| Crystal | Space group | Case | Method | E_surf [J m⁻²] |
|---|---|---|---|---|
| (110) tetragonal Fe1 Pd8 surface | I4/mmm | film 11.6 angstroms in thickness | r²SCAN | 1.68 |
| (001) orthorhombic Co1 Ge2 Zr3 surface | Pnma | film 5.2 angstroms in thickness | GGA-PBEsol | 1.82 |